{"compound": "gas-phase reaction Si(CH3)3(OC(CF3)(CHC(CF3)(O))) → Si(CH3)3(OH) + CF3CCC(CF3)O", "method": "PBE0-D3(BJ)", "abs(ν_imag) at the TS [cm^-1]": 1489, "d(C–H) at the transition state for the bond being cleaved [Å]": 1.566, "d(C–O) at the transition state for the bond being cleaved [Å]": 1.47, "oxygen-hydrogen distance in the activated complex (bond being formed) [Å]": 1.156}
{"compound": "clean (110) facet of W", "system": "tris(dimethylamino)silane adsorbed on a full inhibitor layer of aniline (bound by aniline → C6H6N* + ½ H2; 2.0 per nm²), less one molecule per cell,, 1.48 nm² supercell", "method": "r2SCAN+rVV10", "remark": "not checked against measurements", "molecular adsorption energy, E(surface + molecule) − E(surface) − E(molecule) [eV]": -1.74}
{"compound": "free-standing ZrO2 slab (parent phase: tetragonal P42/nmc, orientation: (101), cation layers: 6)", "system": "indexed on a 3.6 × 3.6 × 5.2 Å cell, bare, doped with 1 Al for Zr and 1 interstitial H per 45 Å² cell, dopants in the second cation layer", "method": "one-shot HSE06 on r2SCAN+rVV10 orbitals and geometries", "remark": "the same calculation in r2SCAN+rVV10 missed its lab check; the doped film is only metastable with the dopants in the middle", "E(Al in the given layer) − E(Al at the film center) [eV per Al]": -0.554}
{"compound": "RuAl", "space_group": "Pm-3m", "system": "step along [011] on the Al-ended (100) surface, unreconstructed, one layer high", "method": "r2SCAN+rVV10 on rescaled PBEsol geometries", "remark": "not checked against measurements; not resolved from the numerical error", "step-step repulsion strength A (energy per length A/w² at step spacing w) [meV Å]": 271}
{"compound": "m-HfO2", "system": "complex of zirconium at the hafnium position and a vacancy on the oxygen sublattice, O site with Hf coordination number 4 and average bond distance 2.20 Å, supercell moment 1 μB for charge -1, 0 μB for charge -2", "method": "HSE06", "remark": "the spin is unsure; the host also self-traps holes; such values missed their lab check", "photoluminescence linewidth at 0 K for recombination of a valence-band hole with the defect in charge state -2 [eV]": 0.45}
{"compound": "cubic GaAs", "system": "complex of boron at the gallium position and oxygen at the arsenic position, charge +1, atom: O with 1 B at 1.32 Å and 1 Ga at 1.99 Å, part of the defect", "method": "r2SCAN ΔSCF", "remark": "such values missed their lab check; one k-point can split like atoms by about 0.3 eV", "O 1s core-level shift with respect to O_As in the +1 charge state [eV]": 0.33, "O 1s BE shift due to initial-state effects, relative to the O-on-As defect at q = +1 [eV]": -0.47, "core-hole screening contribution to the O 1s binding-energy shift with respect to substitutional O_As with charge +1 [eV]": 0.80}
{"compound": "zinc-blende GeSi", "space_group": "F-43m", "system": "P on Si's site, ordered model, charge +1", "method": "PBEsol", "P self-force constant (same in all directions) [eV/Å²]": 11.0}
{"compound": "NiAl", "space_group": "Pm-3m", "system": "free-standing 0.2 nm thick (110) film, 1 atomic layer, 300 K, current along [1-10]", "method": "RPBE on rescaled r2SCAN geometries", "remark": "not checked against measurements", "G_ball/W (ΔEF = -0.2 eV) [G₀/nm]": 3.19, "G_ball/W (ΔEF = -0.1 eV) [G₀/nm]": 4.06, "G_ball/W (ΔEF = +0.1 eV) [G₀/nm]": 4.27, "G_ball/W (ΔEF = +0.2 eV) [G₀/nm]": 4.35}
{"compound": "N at the coincidence interface of Ru(0001) with N-terminated TiN(111)", "system": "areal solute density 1/1.01 nm⁻², commensurate 16:13 surface cells, θ = 13.9°, ε(TiN) = 0.3%, 0.3%", "method": "RPBE", "remark": "the same calculation in r2SCAN missed its lab check; an idealized interface, with no sites tried inside the TiN", "change in Griffith work of interfacial separation per solute atom (Rice-Wang, negative if embrittling), solute on the TiN fracture surface [eV]": -1.08}
{"compound": "O⁻ formation from gaseous PdO2 by electron-induced ion-pair dissociation, leaving PdO⁺", "method": "ωB97M-V//ωB97X-D3(BJ)", "remark": "not checked against measurements; a ground state's spin is unsure; spin-contaminated", "reaction threshold energy from thermochemistry at 0 K [eV]": 9.72}
{"compound": "YAl3N4", "space_group": "Cm", "system": "Ru on Y's site, an ordered alloy", "method": "HSE06", "nearest-neighbour Ru–N distance, charge state +3 [Å]": 1.84, "off-center displacement of Ru (charge state +3) [Å]": 0.05, "nearest-neighbour Ru–N distance, charge state +2 [Å]": 1.86, "off-center displacement of Ru (charge state +2) [Å]": 0.02, "nearest-neighbour Ru–N distance, charge state +1 [Å]": 1.92, "off-center displacement of Ru (charge state +1) [Å]": 0.14}
{"compound": "perovskite-type CaTiO3 in which yttrium replaces 1 of the calcium atoms and aluminum replaces 1 of the titanium atoms in 8 formula units", "system": "one quasirandom arrangement, vanishing stress tensor, sp. gr. P1, pseudocubic directions labeled so that a ≤ b ≤ c", "method": "r2SCAN+rVV10", "remark": "not checked against measurements", "a-axis lattice constant [Å]": 3.786, "b [Å]": 3.796, "c lattice parameter [Å]": 3.805, "Vf.u. [Å^3]": 54.67, "mean interoctahedral B–X–B bond angle [°]": 153.9, "max. cell-angle deviation from 90° [°]": 1.1}